First-principles data

A Cl atom (in C2H5Cl3W; bonded to W; accepting an H bond from O; one of 3 alike) of the adsorbed product of the step O-WCl4* + BEt3 → O-WEtCl3* + BEt2Cl (earlier: WCl5 binds at O-H and loses Cl as HCl) on (101) surface of α-cristobalite SiO₂ with a single-silanol density of 4.9 nm⁻² (coverage 0.61 per nm²) was studied in HSE06 ΔSCF on r²SCAN+rVV10 geometries (remark: not checked against measurements; the product may have lower forms), where its chemical shift ΔEb of the chlorine 2p3/2 binding energy relative to chlorine bonded to hydrogen in HCl vapour equals -2.57 eV.